First-principles data

1. product adduct in the gas-phase ligand-exchange reaction of NbHF4 with AlH3 to give NbH2F3 and AlH2F, singlet: ωB97X-D3(BJ) length of the Nb–F bond that is cleaved in the reaction 3.91 angstrom, MBO of the Nb–F bond that breaks in the reaction 0.00, length of the Al–H bond that is cleaved in the reaction 2.75 angstrom, MBO of the Al–H bond that breaks in the reaction 0.00, Nb-H internuclear distance for the bond formed in going from reactants to products 1.72 angstrom, Nb-H Mayer bond order (bond formed by the reaction) 0.98